DFT results

Q: What does GFN1-xTB (tight binding) give for beta-silicon nitride (space group P63/m) (+1.5% (0001) biaxial strain)?
A: The hole conductivity effective mass (directional harmonic mean) is 1.793 m0, the strain-induced change in total energy is 6.407 meV/atom and the ⟨σ_∥⟩ (tension positive) is 5.957 GPa.

Task: estimate the revPBE result for AgY3S3TeSe (space group P-6).
Answer: hole conductivity effective mass (directional harmonic mean) 0.850 m0

Task: estimate the PBE+D3 result for Al3InN4 (space group Pm) (+4.5% (001) biaxial strain).
Answer: hole conductivity effective mass (directional harmonic mean) 3.025 m0

Q: What does GLLB-SC give for half-Heusler BiCoZr (+1.5% (110) biaxial strain)?
A: The hole conductivity effective mass (directional harmonic mean) is 0.390 m0.

Q: What does PW91 give for CdAl2Se2Te2 (space group Ama2) (C2 order with 50% unlike pairs)?
A: The hole conductivity effective mass (directional harmonic mean) is 0.295 m0.

Q: What does r2SCAN give for NbPb2ScO6 (space group Amm2)?
A: The hole conductivity effective mass (directional harmonic mean) is 0.622 m0.

Task: estimate the r2SCAN result for smithsonite (zinc carbonate) (space group R-3c) (+0.8% (0001) biaxial strain).
Answer: hole conductivity effective mass (directional harmonic mean) 1.684 m0, strain-induced change in total energy 1.108 meV/atom and ⟨σ_∥⟩ (tension positive) 2.365 GPa

Q: What does PBE give for α-quartz silica (uniaxial strain ∥ [11-20]: +2%, transverse dimensions constant) (remark: doubtful)?
A: The hole conductivity effective mass (directional harmonic mean) is 3.760 m0.

Q: What does r2SCAN give for GeSn3O4 (space group P4mm)?
A: The hole conductivity effective mass (directional harmonic mean) is 1.326 m0.

Task: estimate the optB88-vdW result for AlGaPSb (space group I-4m2).
Answer: hole conductivity effective mass (directional harmonic mean) 0.143 m0

Q: What does vdW-DF give for ZnSnO2 (space group P4mm)?
A: The hole conductivity effective mass (directional harmonic mean) is 2.242 m0.

Q: What does r2SCAN give for Cs2MnS2 (space group Ibam) (remark: doubtful)?
A: The hole conductivity effective mass (directional harmonic mean) is 2.814 m0.